Calculated properties

Q: What does transition-state theory on HSE06-D3(BJ)//r2SCAN+rVV10 give for the reaction SiH2Cl* → SiHCl* + H* (decomposition of an adsorbed fragment; the group's H moves to a surface Si atom that is two bonds from its site, and its Si atom bonds to a surface Si atom that is bonded to its site) at two neighbouring rebonded atoms at a step's foot (Si-SiH2Cl and Si-Cl) on otherwise clean Si(001)-2×1 with rebonded SB steps (4.73 nm² cell) (remark: r2SCAN+rVV10 missed its lab check on barriers; a bare dimer is flat rather than buckled in some state; the steps were kept buckled, though a level form with spins is lower in some methods)?
A: The log₁₀ of the first-order rate constant for barrier crossing at 400 °C, in s⁻¹ is 7.6, the log₁₀ of the first-order rate constant for barrier crossing at 600 °C, in s⁻¹ is 8.8, the log₁₀ of the first-order rate constant for barrier crossing at 800 °C, in s⁻¹ is 9.6 and the log₁₀ of the first-order rate constant for barrier crossing at 1000 °C, in s⁻¹ is 10.2.

Q: What does transition-state theory on ωB97M-V//r2SCAN+rVV10 with a CCSD(T) cluster correction give for the etch step (*O)3Si(OH) + H2O(g) + H2O(g) → (*O)2Si(OH)2 + *OH + H2O(g) (H2O breaking the Si-O back bond, with a second H2O as the proton's relay) on silanol-terminated alpha-cristobalite SiO₂ (101) surface, 4.9 OH nm⁻², all single silanols (1.63 nm^2 surface supercell) (remark: r2SCAN+rVV10 missed its lab check on barriers; a higher saddle may lie on the way; the products lie above the transition state)?
A: The log10 k_ads→TS (s⁻¹) at 25 °C, adsorbed state as reactant is -17.7, the log10 k_ads→TS (s⁻¹) at 250 °C, adsorbed state as reactant is -4.9 and the log10 k_ads→TS (s⁻¹) at 600 °C, adsorbed state as reactant is 1.9.

Q: What does transition-state theory on rev-vdW-DF2//r2SCAN+rVV10 give for the reaction Br* + H* → HBr(g) (recombinative desorption) at the two atoms of one dimer (Ge-Br and Ge-H) on otherwise Cl-passivated Si(001)-(2 × 1) surface (slab area 2.36 nm² per cell) (remark: r2SCAN+rVV10 missed its lab check on barriers; the products lie above the transition state)?
A: The base-10 logarithm of the rate constant in s⁻¹ for crossing the activation barrier at 400 °C is 2.4, the base-10 logarithm of the rate constant in s⁻¹ for crossing the activation barrier at 600 °C is 4.9, the base-10 logarithm of the rate constant in s⁻¹ for crossing the activation barrier at 800 °C is 6.5 and the base-10 logarithm of the rate constant in s⁻¹ for crossing the activation barrier at 1000 °C is 7.6.